Calculated properties

Sc3ZnGa2 (P4/mmm), Hg substituting for Ga, 1 in 8 by DFT-LDA => density of states within about 0.4 eV of the Fermi level 0.650 states/eV per atom
Mo6PtAg (Pm-3), neutral Pt vacancy, 32-atom cell by hybrid DFT (HSE06) => density of states within about 0.4 eV of the Fermi level 0.660 states/eV per atom
Mg$_3$Sc$_4$Cu (P4/mmm, no. 123), neutral Mg vacancy (12-fold site), 32 atoms/cell by HSEsol => density of states within about 0.4 eV of the Fermi level 0.704 states/eV per atom
Fe$_3$Pt$_2$Ni$_3$ (P4mm, no. 99) by BEEF-vdW => density of states within about 0.4 eV of the Fermi level 0.954 states/eV per atom, spin polarisation near the Fermi level -51.94 %, largest spin moment on one atom 2.932 μB
rock salt ZrC, Sc-for-Zr substitution, 1 of 16 replaced by rev-vdW-DF2 => density of states within about 0.4 eV of the Fermi level 0.175 states/eV per atom
MnCu$_3$In$_4$ (I4/mmm, no. 139) by PBEsol+SOC => density of states within about 0.4 eV of the Fermi level 0.327 states/eV per atom, largest spin moment on one atom 2.754 μB, largest orbital moment on one atom, in size 0.023 μB
Pd$_7$SnP$_2$ (Fmmm, no. 69), Pt-for-Pd substitution (12-fold site), 1 of 21 replaced by DFT (r2SCAN) => density of states within about 0.4 eV of the Fermi level 0.418 states/eV per atom
Hf$_5$Si$_3$ (P6$_3$/mcm, no. 193) by r²SCAN-L => density of states within about 0.4 eV of the Fermi level 0.487 states/eV per atom